Computed values

Within r²SCAN, a Ga atom (bonded to 4 O; 3.20 Å from the defect) at an O vacancy holding one H (charge -1; as H on metal; the missing O was bonded to 1 In, 1 Ga and 1 Zn; nearest metals Zn at 1.6 Å, Ga at 2.0 Å, In at 2.5 Å, Ga at 3.2 Å and Zn at 3.7 Å) in amorphous InGaZnO4 with a low mass density of 4.75 g cm⁻³ (remark: such values missed their lab check; a learned potential made the glass; metals trap two of the electrons, and in HSE06 such forms are almost never as stable as charge +1) is found to have a ⁷¹Ga quadrupolar coupling constant C_Q of 14.4 MHz and an asymmetry parameter of the nuclear quadrupole interaction of 0.57.
A Ga atom (with a share of the trapped electrons; neighbours O at 1.90, 1.90, 1.92 and 2.25 Å; nearest metal Ga at 2.48 Å; 1.78 Å from the defect) at an O vacancy (charge 0; the missing O was bonded to 4 Ga; nearest metals Ga at 1.5 Å, Ga at 1.8 Å, Ga at 2.3 Å, Ga at 2.3 Å and Ga at 3.4 Å) in am-Ga2O3 was studied in LAK on r2SCAN geometries (remark: such values missed their lab check; a learned potential made the glass), where its ⁷¹Ga quadrupolar coupling constant C_Q equals -21.5 MHz and its asymmetry parameter of the nuclear quadrupole interaction equals 0.24.